Simulation summary

r2SCAN-D4//ωB97X-D3(BJ) predicts that the gas-phase dissociative ionization e⁻ + HC3N → NCC + CH⁺ + 2 e⁻ (parent molecule: cyanoacetylene) has a thermochemical onset at 0 K of 20.22 eV.